Calculated properties

crystal  space group  case  theory  surface energy [J/m2]
PdGeF6  Fm-3m  (100) surface  r²SCAN  0.38
tungsten iron phosphide (WFe3P2)  No. 31  (111) slab  r²SCAN  1.89
VCrAl  P3m1  (11-21) surface  r²SCAN  2.23
NiAs-type RhBi(21-30) surface  -  -  r²SCAN  0.93